Calculated properties

Compound	Space group	Method	Theoretical density [g/cm^3]	Energy above the lowest-energy combination of other phases [meV per atom]	Cohesive energy per atom [eV/atom]
ZrRuPo	F-43m	r2SCAN	10.06	103	5.24